Relaxed structures from a DFT study of randomly placed S atoms on Si sites in CoSi2 (Fm-3m); 2.9 per 100 lattice sites, or 4% of the Si sites

They can include metastable forms, forms that only their symmetry keeps from distorting, and reference structures, such as a clean host or a free molecule. Many lattices were held, and may come from another functional. Learned potentials proposed many of the starting structures, and made any amorphous part.

A periodic cell (69 Co, 6 S and 132 Si atoms), relaxed in PBEsol with the lattice free:
207
Lattice="5.3274 -7.9952 8.0178 -10.6181 -7.976 -2.6779 7.9329 -7.9651 -10.6213" pbc="T T T"
Si -1.306 -14.578 -12
Co -2.661 -13.28 -10.672
Co 0.013 -15.887 -10.611
Co 5.265 -10.627 -10.63
Co 2.652 -13.394 -10.511
Si -1.34 -17.267 -9.313
Si 1.318 -17.336 -9.319
Si -3.994 -14.63 -9.308
Si -1.441 -14.623 -9.307
S 1.243 -14.645 -9.277
S 4.08 -14.647 -9.289
Si -1.338 -11.978 -9.313
Si 1.312 -11.88 -9.263
Si 3.952 -11.883 -9.259
Si 3.947 -9.284 -9.3
Si 6.618 -9.293 -9.304
Co -0.011 -18.588 -7.98
Co 2.674 -15.895 -8.044
Co -5.308 -13.305 -7.965
Co 0.013 -13.343 -8.015
Co 5.268 -13.319 -8.002
Co -2.676 -10.651 -8.009
Co 7.937 -10.612 -7.963
Co 5.294 -7.979 -7.958
Co -2.672 -15.977 -7.948
Co 2.626 -10.581 -7.937
Si 3.967 -17.257 -6.658
Si 1.339 -17.239 -6.675
Si -1.331 -11.979 -6.685
Si 1.312 -11.965 -6.652
Si 6.602 -11.972 -6.651
Si -3.998 -9.317 -6.669
Si -1.357 -9.286 -6.679
Si 3.88 -19.957 -6.622
Si 1.273 -19.924 -6.616
Si -1.331 -17.283 -6.616
Si -3.988 -14.628 -6.631
Si -1.331 -14.63 -6.645
Si 1.335 -14.603 -6.578
Si 3.969 -14.606 -6.559
Si 6.606 -14.618 -6.633
Si -6.644 -11.962 -6.645
Si -3.974 -11.978 -6.647
Si 3.963 -11.947 -6.634
Si 9.256 -11.947 -6.638
Si 3.982 -9.301 -6.604
Si 6.608 -9.307 -6.616
Si 1.279 -9.242 -6.65
Si 3.97 -6.631 -6.641
Co -0.036 -10.614 -5.355
Co 2.648 -23.897 -5.275
Co 2.643 -18.57 -5.322
Co 5.28 -15.951 -5.285
Co 0.015 -15.927 -5.306
Co -2.639 -13.294 -5.315
Co 2.649 -13.272 -5.283
Co 7.924 -13.294 -5.312
Co 5.303 -10.652 -5.272
Co -5.307 -10.643 -5.324
Co 2.642 -7.959 -5.308
Co -2.678 -7.948 -5.343
Si 1.29 -11.934 -4.068
Si 1.404 -19.939 -3.982
Si 3.993 -19.918 -3.982
Si 1.303 -17.286 -3.967
Si 6.604 -17.295 -3.96
Si 9.242 -17.338 -3.955
Si -1.316 -17.201 -3.977
Si -3.977 -14.629 -3.995
Si -1.312 -14.582 -3.96
Si 6.611 -14.623 -3.953
Si -6.641 -11.965 -3.989
Si -3.981 -11.964 -3.995
Si -1.325 -11.95 -3.993
Si 9.273 -11.968 -4.05
Si -9.3 -9.299 -3.996
Si -6.643 -9.312 -4.011
Si -3.967 -9.321 -4.012
Si -1.348 -9.283 -4.003
Si 1.306 -9.303 -3.993
Si 3.944 -9.318 -3.956
Si -1.315 -6.651 -4.001
Si 3.983 -6.663 -3.96
Si -3.983 -6.624 -4.003
Si 1.312 -6.633 -3.982
Si 1.323 -3.99 -3.98
Si 3.97 -17.284 -3.941
Si 1.33 -14.613 -3.944
Si 3.953 -14.629 -3.938
Si 9.246 -14.61 -3.948
Si 11.876 -14.624 -3.908
Si 3.968 -11.964 -3.946
Si 6.627 -11.974 -3.939
Si 6.657 -9.357 -3.928
Si 6.658 -20.012 -3.806
Co -0.063 -18.681 -2.694
Co -5.318 -13.301 -2.677
Co -7.962 -10.614 -2.656
Co -2.65 -10.625 -2.653
Co -5.285 -7.999 -2.685
Co 2.648 -5.312 -2.652
Co 5.306 -18.617 -2.601
Co 2.62 -15.97 -2.61
Co 7.932 -15.973 -2.64
Co -2.649 -15.936 -2.647
Co 5.273 -13.298 -2.61
Co 0.03 -13.245 -2.613
Co 10.537 -13.242 -2.567
Co 2.591 -10.663 -2.619
Co 8.023 -10.701 -2.566
Co -0.01 -7.979 -2.645
Co 5.313 -8.01 -2.638
Co -2.62 -5.35 -2.617
Si -3.994 -11.987 -1.351
S 1.316 -11.957 -1.393
Si -3.95 -6.703 -1.369
Si -6.611 -6.644 -1.424
Si 1.313 -19.968 -1.318
Si -1.348 -17.306 -1.327
Si 1.292 -17.348 -1.32
Si 3.968 -17.271 -1.285
Si 6.616 -17.258 -1.266
Si -4.026 -14.652 -1.335
Si 1.287 -14.696 -1.285
Si 9.283 -14.723 -1.293
Si -1.321 -14.632 -1.316
Si 3.908 -14.584 -1.269
Si 6.637 -14.604 -1.298
Si 11.914 -14.612 -1.279
Si -6.645 -11.967 -1.341
Si -1.42 -11.984 -1.326
Si 6.575 -11.977 -1.292
S 9.285 -11.966 -1.289
Si 4.009 -11.939 -1.283
Si -9.277 -9.262 -1.328
Si -6.613 -9.312 -1.326
Si -3.969 -9.313 -1.313
Si -1.306 -9.331 -1.294
Si 3.977 -9.32 -1.309
Si 6.656 -9.306 -1.3
Si 1.329 -9.224 -1.306
Si -1.305 -6.663 -1.289
Si 1.337 -6.633 -1.323
Si 3.986 -6.642 -1.336
Si -4 -4.046 -1.277
Si -1.308 -3.983 -1.315
Si 1.331 -3.961 -1.325
Co -0.034 -15.999 0.025
Co 5.278 -15.89 0.033
Co -2.709 -13.347 -0.009
Co 8.035 -13.251 -0.013
Co 2.532 -13.196 0.041
Co -5.289 -10.674 0
Co 0.063 -10.705 0.007
Co 5.327 -10.617 0.035
Co 2.679 -7.956 0.012
Co 0.023 -5.302 0.012
Co -2.622 -8.004 0.075
Si -1.406 -12.012 1.241
Si -1.345 -14.628 1.345
Si 3.925 -14.569 1.344
Si 6.677 -14.606 1.344
Si -6.633 -11.995 1.337
Si -3.934 -9.436 1.349
Si 1.366 -9.254 1.338
Si -1.211 -6.656 1.347
Si 1.353 -6.631 1.346
Si -1.323 -3.976 1.327
Si 1.347 -3.977 1.348
Si -1.323 -17.325 1.373
Si -4.01 -14.665 1.355
Si 1.281 -14.687 1.363
Si -4.007 -12.021 1.358
Si 4.056 -11.962 1.357
Si 6.666 -11.963 1.354
Si -1.275 -9.364 1.355
Si 3.967 -9.316 1.357
Si 6.651 -9.304 1.375
Si 3.994 -6.648 1.358
Si 9.307 -11.988 1.466
S 1.287 -11.943 1.462
Co -2.651 -15.971 2.676
Co -5.347 -13.331 2.695
Co 5.33 -13.303 2.675
Co -0.013 -13.232 2.708
Co -2.592 -10.715 2.72
Co 2.627 -10.689 2.677
Co 7.963 -10.646 2.714
Co 0.03 -8.002 2.683
Co 5.279 -8.006 2.695
Co 2.664 -5.322 2.685
Si -1.287 -14.711 3.982
Si -3.962 -14.62 4.003
S -1.309 -11.968 4.004
Si 4.009 -11.989 4.033
Si -1.305 -9.267 4.028
Si 1.313 -9.35 4.036
Si 3.96 -9.345 4.022
Si 6.626 -9.315 4.026
Si 1.343 -6.661 4.015
Si 3.956 -6.68 4.025
Si 1.437 -12.008 4.136
Co -2.564 -13.252 5.28
Co -0.043 -10.749 5.342
Co 5.315 -10.643 5.358
Co 2.627 -8.01 5.366
Si 3.991 -9.308 6.694

A periodic cell (69 Co, 6 S and 132 Si atoms), relaxed in PBEsol with the lattice free:
207
Lattice="7.9908 7.9901 -5.3133 -10.6237 7.9616 -2.6535 0.0028 7.9538 13.2331" pbc="T T T"
Si -3.934 14.623 -6.671
Si -1.263 14.609 -6.583
Co 0.006 10.639 -5.315
Co -2.616 13.291 -5.334
Si 3.991 6.654 -3.984
Si -3.977 9.331 -3.969
Si -1.304 9.3 -3.985
Si 1.353 9.319 -3.992
Si 4.009 9.319 -3.992
Si 6.699 9.292 -4.005
S -6.644 11.98 -3.984
Si -3.88 11.96 -3.994
Si -1.295 11.966 -3.982
Si 1.354 11.968 -3.979
Si 4.022 12.01 -3.954
Si -3.972 14.595 -4.004
Si -1.295 14.632 -3.994
Si 1.35 14.627 -3.977
Co 0.048 7.971 -2.668
Co 5.352 7.98 -2.693
Co -2.618 10.634 -2.655
Co 2.69 10.645 -2.66
Co -7.915 10.703 -2.73
Co -5.352 13.225 -2.728
Co 0.014 13.296 -2.662
Co -2.652 15.93 -2.678
Co 2.706 5.264 -2.616
Co -5.276 7.993 -2.641
Si 1.22 3.984 -1.378
Si -6.625 6.638 -1.352
Si -1.309 6.659 -1.367
Si 4.002 6.728 -1.353
Si -9.244 9.314 -1.371
Si 6.677 9.295 -1.357
Si -4.001 14.585 -1.381
Si -1.323 17.278 -1.351
Si -3.998 3.995 -1.338
Si -1.354 3.977 -1.338
Si -3.965 6.645 -1.338
Si 1.344 6.634 -1.332
Si -6.625 9.326 -1.338
Si -3.957 9.323 -1.331
Si -1.285 9.309 -1.347
Si 1.355 9.312 -1.341
Si 4.009 9.294 -1.339
Si -6.618 11.945 -1.256
Si -3.988 11.946 -1.347
Si 4.029 11.891 -1.325
Si -1.305 11.966 -1.333
Si 1.348 11.97 -1.34
Si -1.336 14.626 -1.333
Si 1.25 14.635 -1.331
Si -3.947 17.26 -1.323
Co 2.71 13.329 -0.061
Co -2.662 2.674 0.02
Co -5.306 5.325 0.005
Co -0.018 5.306 -0.017
Co -7.933 7.977 -0.018
Co -2.63 7.995 -0.035
Co 2.658 7.973 -0.004
Co -5.296 10.615 0.02
Co 0.034 10.637 -0.008
Co 5.348 10.606 0.001
Co -7.95 13.277 -0.007
Co -2.668 13.288 -0.038
Co -5.292 15.92 -0.031
Co -0.003 15.974 0.003
Co -2.617 18.622 -0.004
Si -3.959 6.664 1.244
Si -1.329 6.653 1.24
Si 1.342 3.999 1.305
Si 1.334 6.632 1.31
Si 3.995 6.633 1.302
Si -9.295 9.276 1.314
Si -6.611 9.275 1.347
Si -3.971 9.286 1.325
Si -1.306 9.308 1.302
Si 1.323 9.281 1.327
Si 4.002 9.292 1.313
Si -9.29 11.946 1.306
Si -6.63 11.949 1.342
Si -3.979 11.978 1.307
Si -1.312 11.977 1.288
Si 1.371 11.981 1.288
Si 4.009 11.957 1.307
Si 6.673 11.962 1.303
Si -6.609 14.615 1.318
Si -3.968 14.613 1.319
Si -1.332 14.618 1.302
Si 1.335 14.617 1.29
Si -3.959 17.259 1.3
Si -1.304 17.298 1.346
Si 1.348 17.288 1.31
Si -1.292 19.945 1.317
Si -1.346 4.015 1.351
Si 4.031 14.586 1.367
Co 0.021 2.65 2.612
Co -7.973 10.609 2.641
Co 2.667 10.625 2.619
Co -2.644 10.663 2.607
Co 0.017 13.294 2.61
Co 2.682 15.922 2.603
Co -5.282 18.577 2.638
Co -2.653 5.399 2.734
Co -5.281 7.92 2.691
Co -0.016 7.926 2.67
Co -5.299 13.292 2.651
Co 5.347 13.257 2.672
Co -2.643 15.943 2.65
Co 0.056 18.643 2.685
Co -2.588 21.295 2.697
S -1.227 6.628 3.937
Si 1.349 9.296 3.949
Si -3.957 9.368 3.931
Si -1.322 9.374 3.911
Si -6.632 11.944 3.95
Si -9.324 11.956 3.931
Si -1.314 11.984 3.946
Si 1.347 11.963 3.944
Si 1.341 14.595 3.947
Si 1.322 17.176 3.948
Si -1.322 3.893 3.975
S -4.079 6.618 3.96
Si 1.428 6.648 3.969
Si -6.648 9.284 3.975
Si 4.007 9.298 3.958
Si 3.999 11.932 3.962
Si -3.973 11.969 3.969
Si 6.688 11.953 4.004
Si 6.665 14.549 3.989
Si -6.633 14.608 3.97
Si -3.972 14.611 3.991
Si -1.328 14.59 3.969
Si 4.01 14.622 3.964
Si -4 17.228 3.988
Si -6.607 17.25 3.967
Si -1.323 17.254 3.979
Si -1.417 19.813 3.986
Si -3.983 19.916 3.963
Co -0.034 5.356 5.249
Co -2.649 7.846 5.152
Co 5.356 16.045 5.21
Co 2.59 18.676 5.218
Co 0.028 21.245 5.18
Co 2.669 7.991 5.304
Co -5.284 10.597 5.285
Co 0.014 10.629 5.259
Co -7.997 13.28 5.253
Co -2.648 13.259 5.322
Co 2.687 13.292 5.269
Co -5.328 15.906 5.348
Co 0.004 15.917 5.29
Co -2.702 18.556 5.324
Si -1.337 9.24 6.459
Si -6.649 11.929 6.521
Si -9.325 14.601 6.529
Si 1.301 6.674 6.598
Si -3.948 9.225 6.57
Si 1.319 9.303 6.615
Si -3.947 11.892 6.635
Si -1.297 11.937 6.619
Si 3.991 11.948 6.588
Si 1.356 11.951 6.589
Si -6.647 14.547 6.631
Si -4 14.556 6.65
Si -1.322 14.604 6.622
Si 1.351 14.61 6.603
Si 4.005 14.656 6.565
Si 6.579 14.661 6.585
Si -1.331 17.243 6.623
Si 1.338 17.276 6.587
Si 3.974 17.328 6.569
Si -4.006 19.927 6.621
Si -1.307 19.909 6.572
Si -1.348 6.617 6.689
Si -6.65 17.236 6.654
Si -4.025 17.269 6.661
Si 1.323 19.952 6.665
Co -2.575 10.514 7.936
Co 2.674 10.604 7.935
Co 0.044 13.285 7.932
Co 5.323 13.314 7.896
Co -2.676 15.928 7.948
Co 2.689 15.958 7.904
Co -0.072 8.016 7.971
Co -5.334 13.171 7.984
Co -8.012 15.842 7.987
Co -5.382 18.642 7.997
Si -4.089 9.311 9.242
S -6.665 11.948 9.246
Si -3.875 11.898 9.249
Si -1.305 12.018 9.228
Si 4.005 11.963 9.162
Si -1.3 14.62 9.247
S -1.329 9.281 9.252
Si 1.408 9.265 9.258
Si 1.342 11.933 9.253
S -9.269 14.554 9.255
Si -6.53 14.642 9.272
Si -3.968 14.58 9.255
Si 1.391 14.596 9.255
Si -6.642 17.181 9.26
Co -0.071 10.554 10.507
Co -10.52 15.867 10.515
Co -2.64 13.273 10.571
Si 1.338 9.381 11.885
Si -1.321 9.284 11.993

A periodic cell (69 Co, 6 S and 132 Si atoms), relaxed in PBEsol with the lattice free:
207
Lattice="10.6336 -2.6705 7.9617 2.6512 13.2865 -0.0125 -5.328 2.6501 13.2777" pbc="T T T"
Si 1.337 1.322 1.332
Si 1.308 3.967 1.307
Si 1.304 6.601 1.287
Si 1.311 9.283 1.323
Si 3.989 11.95 1.32
Co 2.655 5.296 2.622
Co 2.659 10.616 2.636
Co 2.653 0.017 2.674
Co -0.005 2.635 2.672
Si 1.337 3.976 3.914
Si 4.006 6.626 3.945
Si 3.996 9.283 3.945
Si 6.632 11.954 3.947
Si -1.326 1.296 3.996
Si 1.327 1.324 4.011
Si 3.967 1.36 4.001
Si 3.985 3.974 3.976
Si 1.34 6.602 3.984
Si 6.661 6.647 3.952
Si 1.342 9.285 3.961
Si 6.643 9.288 3.964
Si 1.332 11.942 3.968
Si 3.981 11.949 3.964
Co 5.315 0.014 5.283
Co 5.36 5.29 5.271
Co 2.671 7.964 5.274
Co 7.964 7.982 5.318
Co 0.005 10.624 5.304
Co 5.307 10.615 5.281
Co 2.662 13.254 5.318
Co 2.616 2.699 5.38
Co 0.047 5.256 5.381
Si 6.648 11.947 6.538
Si 6.629 -1.319 6.645
Si -1.319 1.327 6.634
Si 6.574 1.335 6.638
S 9.303 1.319 6.642
Si -1.414 3.976 6.647
S 1.336 3.98 6.634
Si 4.086 3.992 6.624
Si 6.685 3.962 6.623
Si 9.306 4.057 6.646
Si -1.347 6.639 6.636
Si 3.984 6.611 6.575
Si 6.649 6.631 6.611
Si 1.328 6.731 6.626
Si 9.286 6.652 6.641
Si 1.333 9.298 6.619
Si 3.967 9.3 6.614
Si 6.634 9.309 6.633
Si 3.99 11.915 6.641
Si 1.306 11.964 6.646
Si 1.361 1.212 6.664
Si 3.984 1.332 6.652
Si 9.259 9.312 6.676
Co 8.044 0.048 7.906
Co 10.564 2.582 7.914
Co 0.068 2.697 7.899
Co 2.61 5.258 7.895
Co 5.289 7.955 7.921
Co 2.723 -0.073 8.014
Co 5.334 2.694 7.997
Co 7.956 5.303 7.985
Co -0.015 7.984 7.96
Co 10.595 7.965 7.989
Co 2.629 10.617 7.967
Co 7.923 10.672 8.02
Co -0.019 13.329 7.96
Si 3.955 6.623 9.184
Si 6.6 6.618 9.225
Si 9.329 -1.352 9.285
Si 6.767 -1.322 9.257
Si 1.34 1.33 9.274
Si 6.654 1.31 9.279
Si -1.317 1.379 9.267
Si 3.985 1.405 9.274
Si 9.278 3.934 9.299
Si -1.328 3.991 9.266
Si 3.985 4.026 9.311
Si 1.317 6.636 9.271
Si 9.304 6.604 9.312
Si -1.351 6.664 9.289
Si 6.635 9.201 9.289
Si -1.339 9.311 9.29
Si 1.33 9.286 9.308
Si 3.993 9.308 9.273
Si 9.253 9.267 9.319
Si 11.965 9.274 9.282
Si -1.341 11.972 9.286
Si 1.297 11.979 9.288
Si 3.88 11.975 9.28
S 6.648 11.955 9.258
Si 9.296 1.314 9.391
Si 1.313 3.999 9.356
Si 6.631 4.004 9.361
Co 5.281 -0.076 10.525
Co 5.369 10.731 10.538
Co -2.691 2.689 10.58
Co 2.646 2.67 10.618
Co 10.64 5.239 10.613
Co -0.029 5.327 10.608
Co 2.69 7.937 10.621
Co -2.663 7.99 10.626
Co -0.001 10.63 10.618
Co 10.634 10.6 10.595
Co 2.642 13.335 10.608
Co 7.939 2.618 10.679
Co 5.278 5.362 10.712
Co 7.938 7.885 10.668
Si 3.968 1.276 11.842
Si 6.592 1.241 11.94
Si -1.365 1.355 11.934
Si -1.356 3.993 11.934
S 6.73 6.583 11.944
Si 9.395 6.591 11.947
Si 1.236 6.663 11.933
S 3.884 6.65 11.928
Si -1.335 9.314 11.947
Si 1.334 9.301 11.937
Si 9.306 9.268 11.938
Si 4.026 9.401 11.874
Si 6.632 9.367 11.897
Si 9.285 11.911 11.91
Si -1.359 11.957 11.931
Si 1.328 11.975 11.929
Si 4.005 12.02 11.934
Si -1.338 14.616 11.917
Si 9.31 1.286 11.989
Si 1.321 1.351 11.967
Si 6.577 3.85 12.001
Si 3.974 3.894 11.981
Si 9.329 3.923 11.974
Si -4.008 3.985 11.958
Si 1.306 4.006 11.951
Si -3.919 6.646 11.956
Si -1.344 6.653 11.955
Si 6.651 11.977 12.021
Co 5.317 7.881 13.143
Co 7.941 5.282 13.235
Co 2.668 5.375 13.224
Co 2.695 10.637 13.233
Co 7.948 -0.05 13.264
Co 5.228 2.523 13.336
Co -0.029 2.682 13.265
Co -2.659 5.304 13.286
Co -0.007 7.987 13.28
Co -2.698 10.615 13.261
Co 7.968 10.593 13.269
Co -0.016 13.283 13.251
Co 5.345 13.334 13.328
Co -2.661 15.912 13.267
Si 3.994 9.245 14.532
Si 1.214 1.328 14.592
S 3.952 1.294 14.622
Si 6.688 1.288 14.619
Si 6.612 3.946 14.594
Si -1.338 3.986 14.621
Si 1.344 4 14.576
Si 3.975 4.058 14.57
Si -1.315 6.628 14.607
Si 1.319 6.648 14.602
Si 9.29 6.627 14.581
Si 6.615 9.228 14.55
Si -1.353 9.298 14.589
Si 1.352 9.304 14.585
Si 9.312 9.285 14.6
Si -1.344 11.944 14.576
Si 1.318 11.941 14.563
Si 6.624 11.852 14.611
Si 3.984 11.956 14.597
Si 9.257 11.956 14.606
Si 1.288 14.623 14.584
Si 4.006 6.645 14.654
Si 6.646 6.614 14.65
Co 2.69 2.596 15.847
Co 5.217 0.046 15.909
Co 7.94 2.657 15.944
Co 0.023 5.296 15.947
Co 5.323 5.301 15.937
Co 2.674 7.953 15.928
Co 7.967 7.963 15.912
Co -0.001 10.617 15.897
Co 5.284 10.564 15.892
Co 2.624 13.266 15.909
Si 1.315 1.312 17.238
Si 1.363 3.945 17.235
Si 3.983 3.947 17.168
Si 6.628 9.282 17.243
Si 3.956 11.924 17.231
Si 6.59 11.936 17.245
Si 9.242 11.978 17.222
Si 6.575 1.354 17.273
Si 6.625 3.979 17.289
Si 1.377 6.594 17.273
Si 3.991 6.622 17.282
Si 6.644 6.648 17.273
Si 3.968 9.295 17.27
Si 3.943 1.327 17.361
Co 2.722 5.225 18.625
Co 5.304 7.978 18.592
Co 7.944 10.628 18.562
Co 5.252 13.252 18.593
Co 5.247 2.697 18.665
Si 3.973 1.213 19.934
Si 6.608 6.613 19.911
Si 6.621 9.304 19.919
Si 6.606 11.914 19.914
